amorphous SiO2 with 4.1 OH/nm², reaction O-H* + O-NbF4* → (O)2NbF3* + HF (later ligand exchange; following O-H* + NbF5 → O-NbF4* + HF; the grafted Nb is bonded to one O and one OH of the surface), 1.45 nm² supercell by r2SCAN+rVV10 (remark: this method missed its lab check on barriers; a lower path may exist; one patch of a glass that a learned potential made; the saddle may be that of another motion) → activation barrier 1.15 eV, reverse barrier (from the adsorbed products) 0.03 eV, overall barrier (largest rise from any state to a later one, desorption included) 1.46 eV